DFT results

r2SCAN gives NbN (niobium mononitride) in Fm-3m (isotropic in-plane tensile strain, (110) orientation, out-of-plane lattice spacing optimized) (remark: in r2SCAN the structure is unstable, or nearly so, even before it's strained) an interatomic distance of the most elongated Nb-N neighbor pair at 30% applied biaxial strain of 2.867 Å and an interatomic distance of the most elongated Nb-N neighbor pair at 32% applied biaxial strain of 2.911 Å.